First-principles data

the aqueous equilibrium [NiF2(H2O)4] + F⁻ ⇌ [NiF3(H2O)3]⁻ + H2O was studied in r2SCAN-D4/SMD//B3LYP-D4 with 12 explicit outer waters (remark: the same calculation in ωB97M-V/SMD missed its lab check; the method's mean absolute error on like measurements is 1.9 log units), where its log10 of the stability constant at 25 °C equals -1.4. the displacement of one H<sub>2</sub>O from aqueous [Au(H<sub>2</sub>O)<sub>4</sub>]³⁺ by C<sub>3</sub>H<sub>2</sub>O<sub>4</sub>²⁻ to form [Au(C<sub>3</sub>H<sub>3</sub>O<sub>4</sub>)(OH)(H<sub>2</sub>O)<sub>2</sub>]⁺ (ligand, in any protonation state: malonate) was studied in PBE0-D3(BJ)/SMD//B3LYP-D4 with 12 explicit outer waters (remark: the same calculation in ωB97M-V/SMD missed its lab check; the method's mean absolute error on like measurements is 2.2 log units), where its log10 of the stability constant at 25 °C equals 14.1. the formation of [Au(C<sub>5</sub>H<sub>7</sub>O<sub>2</sub>)(H<sub>2</sub>O)] from [Au(H<sub>2</sub>O)<sub>2</sub>]⁺ and C<sub>5</sub>H<sub>7</sub>O<sub>2</sub>⁻ in aqueous solution with loss of H<sub>2</sub>O (ligand, in any protonation state: acetylacetonate) was studied in ωB97M-V/SMD//B3LYP-D4 with no outer waters (remark: this method missed its lab check; the method's mean absolute error on like measurements is 8.1 log units), where its log10 of the stability constant at 25 °C equals 19.2 and its ΔG°_rxn(25 °C) equals -109.7 kJ mol⁻¹. the aqueous complexation reaction [Fe(H<sub>2</sub>O)<sub>6</sub>]³⁺ + H<sub>2</sub>NSO<sub>3</sub>⁻ = [Fe(H<sub>2</sub>NSO<sub>3</sub>)(H<sub>2</sub>O)<sub>5</sub>]²⁺ + H<sub>2</sub>O (ligand, in any protonation state: sulfamate) was studied in ωB97M-V/SMD//B3LYP-D4 with no outer waters (remark: this method missed its lab check; the method's mean absolute error on like measurements is 8.1 log units), where its log10 of the stability constant at 25 °C equals 5.2 and its ΔG°_rxn(25 °C) equals -29.4 kJ mol⁻¹.